Computed values

Formula, Symmetry, Case, Functional, Result
MoHf6N7, R-3, -, DFT (r2SCAN), crystal density 13.15 g/cc; signed distance to the hull of all other phases (positive above) 101 meV per atom; E_coh per atom 7.20 eV atom⁻¹; density of states at the Fermi level 0.43 per eV per atom
Cu2CdSiTe2S2, C2, -, phonons at Γ and the response to a field (r2SCAN), static permittivity entered in the AMSET transport calculation 11.4; effective polar optical phonon energy 24 meV
CdAg2GeS4, P-42m, "temperature: 900, bands: hse06, carriers: holes, doping: 19", strained cells' stresses (r2SCAN), longitudinal (P-wave) modulus fed into AMSET 82 GPa
SbAsTe2S, P3m1, -, r2SCAN+rVV10, mean atomic volume 28 A^3/atom